fluorinated anatase TiO2(101), with 10.3 F per nm², ligand transfer F* + AlCl(CH3)2 → CH3* + AlFCl(CH3), which hands CH3 to a top Ti atom (originally bonded to 4 O and 2 F), lateral cell area of 1.16 nm² | r2SCAN+rVV10 | zero-point contribution to the energy of the transition state above the separated reactants 0.08 eV | zero-point vibrational energy correction to the overall reaction energy, separated reactants to separated products -0.01 eV
amorphous SiOCN with 11% H (modelled as Si40O40N18C10H14), reaction Si-N + HBr → Si-Br + H-N of one molecule with one Si-N bond, at one 1.69 Å bond picked for a low transition state, with the attacked Si bonded to 2 O and 2 N, and the leaving N to 1 H and 2 Si at angles of 117° and 135° to the bond | r2SCAN+rVV10 (remark: the glass is a bond-switching model; the highest of 2 saddles; the attacked bond doesn't fully break) | change in zero-point energy from the isolated gas molecule and empty glass to the transition state 0.17 eV
amorphous phase of La2Si2O7, reaction Si-O + HCl → Si-Cl + H-O of one molecule with one Si-O bond, scission of one typical 1.69 Å bond, first shell of attacked Si: 4 O, of departing O: 2 Si + 1 La, O-centered angles involving this bond 90° and 135° | r2SCAN+rVV10 (remark: a learned potential made the glass; other bonds change too; the highest of 3 saddles; leaves out any barrier to the bond's final parting; includes a lasting rearrangement of the glass) | change in zero-point energy from the isolated gas molecule and empty glass to the transition state 0.07 eV
amorphous LaAlO3, reaction Al-O + NH3 → Al-NH2 + H-O of one molecule with one Al-O bond, at one 1.76 Å bond picked as typical, with the attacked Al bonded to 4 O, and the leaving O to 2 Al and 1 La at angles of 120° and 134° to the bond | r2SCAN+rVV10 (remark: a learned potential made the glass; other bonds change too; the attacked bond doesn't fully break) | change in zero-point energy from the isolated gas molecule and empty glass to the transition state 0.01 eV | ZPE correction to the reaction energy (from the gas-phase molecule and pristine glass) 0.12 eV
compacted amorphous SiO2, reaction Si-O + NH3 → Si-NH2 + H-O of one molecule with one Si-O bond, for one representative 1.61 Å Si–O bond, attacked Si coordinated by 4 O, leaving O by 2 Si, Si–O–Si angle 148° | r2SCAN+rVV10 (remark: the glass is a bond-switching model; a higher saddle may lie on the way) | change in zero-point energy from the isolated gas molecule and empty glass to the transition state 0.03 eV
amorphous phase of MgSiO3, reaction Mg-O + H2 → Mg-H + H-O of one molecule with one Mg-O bond, one typical site with d(Mg–O) = 2.03 Å, CN(attacked Mg) = 5 O, CN(leaving O) = 1 Si + 2 Mg, angles at O = 121° and 124° to this bond | r2SCAN+rVV10 (remark: a learned potential made the glass; other bonds change too) | change in zero-point energy from the isolated gas molecule and empty glass to the transition state 0.19 eV | ZPE correction to the reaction energy (from the gas-phase molecule and pristine glass) 0.21 eV
clean adatom-covered Si(111)-(2×2) surface, reaction P(SiH3)3(g) → P(SiH3)2* + SiH3* (dissociative adsorption; P(SiH3)2 goes to the Si adatom and SiH3 to the Si rest atom) at an adatom and the nearest rest atom (bare Si and bare Si), 1.54 nm² slab cell | r2SCAN+rVV10 | zero-point vibrational contribution to the energy of the activated complex, relative to the separated reactants 0.02 eV | zero-point energy correction to the reaction energy from the separated reactants to the product 0.02 eV
borophosphosilicate glass with a 3:2:14 molar ratio of boron to phosphorus to silicon (model composition Si28B6P4O75), reaction P=O + H2 → P(H)-OH of one molecule with one P=O bond, at one 1.46 Å bond picked for a low transition state, with the attacked P bonded to O at 1.46, O at 1.56, O at 1.57 and O at 1.58 Å, and the double bond's O to 1 P | r2SCAN+rVV10 (remark: the glass is a bond-switching model; other bonds change too; the highest of 2 saddles) | change in zero-point energy from the isolated gas molecule and empty glass to the transition state 0.17 eV
amorphous BN with sp² bonding, reaction B-N + H2S → B-SH + H-N of one molecule with one B-N bond, one representative bond, d(B–N) = 1.42 Å, forming ∠B–N–B = 102° and 115°, attacked B bound to 3 N, leaving N to 3 B | r2SCAN+rVV10 (remark: the glass is a bond-switching model; the attacked bond doesn't fully break) | change in zero-point energy from the isolated gas molecule and empty glass to the transition state 0.02 eV | ZPE correction to the reaction energy (from the gas-phase molecule and pristine glass) 0.20 eV
amorphous phase of Zn2SiO4, reaction Zn-O + H2 → Zn-H + H-O of one molecule with one Zn-O bond, one typical site with d(Zn–O) = 1.87 Å, CN(attacked Zn) = 4 O, CN(leaving O) = 1 Si + 2 Zn, angles at O = 111° and 127° to this bond | r2SCAN+rVV10 (remark: a learned potential made the glass; reducing the cations instead may be far more favourable) | change in zero-point energy from the isolated gas molecule and empty glass to the transition state 0.12 eV | ZPE correction to the reaction energy (from the gas-phase molecule and pristine glass) 0.22 eV
amorphous phase of AlN, reaction Al-N + H2S → Al-SH + H-N of one molecule with one Al-N bond, at one 1.81 Å bond picked for a low transition state and for a low product, with the attacked Al bonded to 4 N, and the leaving N to 4 Al at angles of 86°, 109° and 126° to the bond | r2SCAN+rVV10 (remark: a learned potential made the glass; other bonds change too; the attacked bond doesn't fully break) | change in zero-point energy from the isolated gas molecule and empty glass to the transition state 0.06 eV | ZPE correction to the reaction energy (from the gas-phase molecule and pristine glass) 0.21 eV
amorphous phase of Y2Si2O7, reaction Si-O + HF → Si-F + H-O of one molecule with one Si-O bond, for one representative 1.67 Å Si–O bond, attacked Si coordinated by 4 O, leaving O by 2 Si, Si–O–Si angle 123° | r2SCAN+rVV10 (remark: a learned potential made the glass; other bonds change too; the highest of 2 saddles; the H passes by way of another atom; rough, as the saddle's unstable mode wasn't resolved; a higher saddle may lie on the way) | change in zero-point energy from the isolated gas molecule and empty glass to the transition state 0.10 eV
non-crystalline Si3N4 with surface concentrations [NH2] = 4.3 nm⁻² and [NH] = 4.3 nm⁻², etch step (*N)2(*NH)Si(NH2) + HF(g) + HF(g) → (*N)2SiF(NH2)···*NH2 + HF(g) (HF adding across the Si-N back bond (to *NH), with a second HF as the proton's relay), Si site (starting bonds N 1.71, N 1.71, N 1.81, N 1.85 Å), cell area 1.16 nm² | r2SCAN+rVV10 (remark: one patch of a glass that a learned potential made; one site of one small amorphous model; other bonds change too; the saddle covers only a later part of the step; the surface is metastable, as it has a lower form) | zero-point energy difference, transition state minus isolated reactants 0.22 eV